DFT results

[rev-vdW-DF2] the reaction RuCl2(CO)3* → RuCl(CO)3* + Cl* on Ru(0001) precovered with 23.6 B per nm², 1.02 nm² cell (remark: this method missed its lab check on clean surfaces' barriers; the layer has a lower arrangement that the search missed; the saddle has no imaginary mode on a rigid slab; the search may have missed a lower arrangement of the layer; further bonds break past the saddle): Ea,app (from the gas-phase reactant) = -2.34 eV, transition-state energy relative to that on the clean surface, both referenced to the gas phase = 2.47 eV
[PBEsol] diffusion of the pair of substitutional Ru and a vacancy on Ni sites along the (011) twin boundary in MnP-type NiSi (remark: not checked against measurements): activation energy for migration along [100] = 2.61 eV, activation energy for migration along [011̄] = 2.61 eV, minimum migration barrier over directions, relative to the bulk value = -0.20 eV, migration barrier in the easiest direction minus the bulk's, plus the segregation energy = -0.52 eV